r²SCAN+rVV10 run on TlCu₃In₆SiTe₁₃ in P1 finished: net moment = 0.0 μB per atom